Computed values

When tetragonal CsNaZnS₂ [I4̄m2] is calculated with PBEsol, the formation enthalpy is -0.95 eV/atom.
When orthorhombic TiSiO₄ [Cmmm] is calculated with LDA, the formation enthalpy is -3.24 eV/atom.
We ran PBEsol on monoclinic In₂Ge₂ScGaTe₆ [C2] and found that its formation enthalpy is -0.37 eV/atom.
When cubic Mg₂Rh₆C [Fm3̄m] is calculated with LDA, the formation enthalpy is -0.27 eV/atom.
We ran r2SCAN-L on Pt2Ni2GeSi [P4mm] and found that its formation enthalpy is -0.45 eV/atom.
When Ba2Ca2SiGeS8 [Pm] is calculated with PET-MAD-S 1.6 (machine-learned potential), the formation enthalpy is -1.77 eV/atom.
We ran r2SCAN-L on Ga5Sb3N6As2 [P3m1] (remark: doubtful: it includes the strain energy of another functional's geometry) and found that its formation enthalpy is 0.06 eV/atom.
When TlSiP [R3m] is calculated with PBEsol, the formation enthalpy is 0.19 eV/atom.
We ran WC on tetragonal Y₂ZrO₃ [I4/mmm] (remark: doubtful: it includes the strain energy of another functional's geometry) and found that its formation enthalpy is -2.77 eV/atom.
When orthorhombic CuSn₄ [Ccce] is calculated with PET-MAD-S 1.6 (machine-learned potential) (remark: doubtful), the formation enthalpy is 0.11 eV/atom.
We ran HSE06 on Hg3SeTe2 [P63mc] (remark: doubtful: it includes the strain energy of another functional's geometry) and found that its formation enthalpy is -0.27 eV/atom.
We ran r2SCAN+SOC on orthorhombic CsTlSnCl₅Br [Imm2] and found that its formation enthalpy is -1.46 eV/atom.
We ran vdW-DF2 on tetragonal Zn₂PdNi [P4/mmm] and found that its formation enthalpy is -0.30 eV/atom.
We ran PBEsol on Li2Ba2ZrSe3S2 [C2/m] and found that its formation enthalpy is -1.69 eV/atom.
When cubic Sc₃SnO [Pm3̄m] is calculated with HSE06 (remark: doubtful: it includes the strain energy of another functional's geometry), the formation enthalpy is -1.52 eV/atom.
When trigonal Pb₃STe₂ [P3̄m1] is calculated with BEEF-vdW, the formation enthalpy is -0.48 eV/atom.
We ran HSE06 on tetragonal Be₂GePbP₄ [I4̄] and found that its formation enthalpy is -0.19 eV/atom.
When Ba3Al4O9 [R-3m] is calculated with r2SCAN+rVV10 (remark: doubtful: it includes the strain energy of another functional's geometry), the formation enthalpy is -3.17 eV/atom.
We ran MS-PBEl on rhombohedral Mn₃W₃Si₂ [R32] and found that its formation enthalpy is -0.05 eV/atom.
We ran PBEsol on LuZrPd2Sb2 [P-3m1] and found that its formation enthalpy is -0.82 eV/atom.
We ran HSE06 on tetragonal Ca₂PtGaN [P4/mmm] and found that its formation enthalpy is -0.48 eV/atom.
When tetragonal Hf₂MoCu [P4/mmm] is calculated with r²SCAN, the formation enthalpy is -0.12 eV/atom.
When trigonal CaMg₂AsP [P3m1] (superlattice with a 1 + 1 repeat) is calculated with r²SCAN, the formation enthalpy is -1.14 eV/atom.
We ran rVV10 on tetragonal SrMnAs [P4/nmm] (remark: not the ground state) and found that its formation enthalpy is -0.49 eV/atom.
When Ga6N5As [P31m] is calculated with r2SCAN+D3(BJ), the formation enthalpy is -0.50 eV/atom.
We ran MS2 on tetragonal Mo₂AlRh [P4/mmm] (remark: doubtful: it includes the strain energy of another functional's geometry) and found that its formation enthalpy is -0.23 eV/atom.
When hexagonal AgCuAl₂ [P6₃mc] is calculated with MACE-MPA-0 (machine-learned potential), the formation enthalpy is -0.05 eV/atom.
We ran PBEsol on hexagonal EuZnSi [P6₃/mmc] and found that its formation enthalpy is -0.57 eV/atom.
We ran SevenNet-l3i5 (machine-learned potential) on MnAl2S2Se2 [P1] and found that its formation enthalpy is -0.87 eV/atom.
We ran r²SCAN on cubic FrCdCl₃ [Pm3̄m] and found that its formation enthalpy is -1.77 eV/atom.
When monoclinic K₃BAsP [Cc] is calculated with r²SCAN, the formation enthalpy is -0.53 eV/atom.
We ran SOGGA11 on monoclinic Ga₂Al₄N₅As [Cm] and found that its formation enthalpy is -0.74 eV/atom.